Calculated properties

| crystal | system | functional | remark | mean formation energy per adsorbate (0.7 per nm², against Mo(s), CH4(g) and H2(g)) [eV] | mean formation energy per adsorbate (1.5 per nm², against Mo(s), CH4(g) and H2(g)) [eV] | mean formation energy per adsorbate (2.2 per nm², against Mo(s), CH4(g) and H2(g)) [eV] | mean formation energy per adsorbate (3.0 per nm², against Mo(s), CH4(g) and H2(g)) [eV] | mean formation energy per adsorbate (4.4 per nm², against Mo(s), CH4(g) and H2(g)) [eV] |
|---|---|---|---|---|---|---|---|---|
| adlayer of MoCp on Si-terminated Mo3Si(110) | cell cross-section 1.35 nm^2 | RPBE//rev-vdW-DF2 | not checked against measurements | 5.47 | 5.55 | 5.66 | 6.24 | 6.89 |